Simulation summary

| compound | space group | case | functional | result |
|---|---|---|---|---|
| Zr3SSe5 | P3m1 | at 1 GPa | evGW@r2SCAN | calculated bandgap energy 1.06 eV |
| Si₅C₃Ge₂ | I-4m2, No. 119 | (001) plane strained biaxially by +1.6% | r2SCAN-L | atomic volume 14.2 Å³/atom |
| Cu₂MgSiS₃Te | Cm, No. 8 | - | PET-OMat-S (machine-learned potential) | compression modulus 65 GPa |
| GeScSbSe | P3m1 | - | r2SCAN+D3(BJ) | ρ_calc 4.403 g/cm³; average distance from each atom to its closest neighbor 2.619 Å; a 4.102 Å; lattice constant c 8.240 Å; avg. NN distance at the Sc site (4 neighbors) 2.595 Å |
| Ge₂AlGa₃O₈ | P1, No. 1 | - | DFT (r2SCAN) | static relative permittivity 8.6 |
| Ba₄PN | P2/m, No. 10 | - | MACE-MPA-0 (machine-learned potential) | atomic volume 42.3 Å³/atom |
| BaCa2SiO5 | P-42m | - | r2SCAN+D4 | static relative permittivity 29.4 |
| HgZn3S3Te | R3m | +1.6% uniaxial strain along [1-100] | PET-MAD-S 1.6+D3(BJ) (machine-learned potential) | E(ε) − E(0) 0.998 meV/atom; stress along the uniaxial loading direction (positive for tension) 0.945 GPa |